Computed values

A C atom (in C5O5W; bonded to O and W, and to 3 W of the surface; one of 2 alike) of the adsorbed product of the step W(CO)6 → W(CO)5* + CO* on clean W(110) (at a coverage of 0.88/nm²) was studied in r²SCAN+rVV10 (remark: the product may have lower forms), where its length of the C–O bond equals 1.39 Å, its length of the C–W bond equals 2.22 Å, its minimum adsorbate–substrate bond length d(C–W) equals 2.10 Å, its distance from C to the farthest surface W atom bonded to it equals 2.28 Å and its vertical offset Δz from the highest non-H atom of the pre-adsorption surface equals 1.4 Å. Within r2SCAN, P_Ga in gallium(III) arsenide (spin magnetic moments of 0 and 1 μB in charge states +2 and +1, respectively) (remark: from an extrapolated curve; such barriers missed their lab check, and real ones can be far lower) is found to have a classical electron trapping barrier from configuration-coordinate potential energy curves, defect charge +2 before capture of 0.23 eV.